DFT results

NiFe in P-6m2 | rev-vdW-DF2 | formation enthalpy: 0.02 eV/atom
AlB7P8 in Fmm2, #42 | PBE+D3(BJ) | formation enthalpy: 0.15 eV/atom
Ta6RuCo6Ga16 in Fm-3m, #225 | DFT (PBE) | formation enthalpy: -0.23 eV/atom
ordered WSe1.5Te0.5, freestanding sheet | DFT (LDA) (remark: doubtful: it includes the strain energy of another functional's geometry) | formation enthalpy: -0.41 eV/atom
CsReSe4 in I4_1/amd, #141 | DFT (PBE) | formation enthalpy: -0.43 eV/atom
CaGe2 (calcium digermanide) in I4/mmm, #139 | PBE+D3(BJ) (remark: doubtful: it includes the strain energy of another functional's geometry) | formation enthalpy: -0.37 eV/atom
CaMnAsBr in Pmm2, #25 | DFT (PBE) (remark: not the ground state; doubtful: it includes the strain energy of another functional's geometry) | formation enthalpy: -0.68 eV/atom
ordered Ga0.25Al0.75P0.25As0.75 in Pm, #6 | PET-OMAD-S (machine-learned potential) | formation enthalpy: -0.43 eV/atom
Al8C3Ge3 in C2/m, #12 | DFT (PBEsol) | formation enthalpy: 0.18 eV/atom
TiCrCN in P4/mmm, #123 | MACE-MPA-0 (machine-learned potential) (remark: not the ground state) | formation enthalpy: -0.70 eV/atom
Ti2SnMoS8 in P3m1 | optB88-vdW (remark: doubtful: it includes the strain energy of another functional's geometry) | formation enthalpy: -0.95 eV/atom
In3Al3AsSb5 in Pm, #6 | PBE+D4 (remark: doubtful: it includes the strain energy of another functional's geometry) | formation enthalpy: -0.08 eV/atom
BaTiTe3 in P6_3/mmc, #194 | DFT (r2SCAN) | formation enthalpy: -1.27 eV/atom
SnGe2C in P3m1, #156 | rev-vdW-DF2 | formation enthalpy: 0.42 eV/atom
ScBa2TaO6 in P4/mmm, #123, P4/mmm-ordered, unlike-pair fraction 67% | DFT (PBE) | formation enthalpy: -3.15 eV/atom
Sc2Ge2Te5 in P-3m1, #164 | vdW-DF-C09 (remark: doubtful: it includes the strain energy of another functional's geometry) | formation enthalpy: -0.73 eV/atom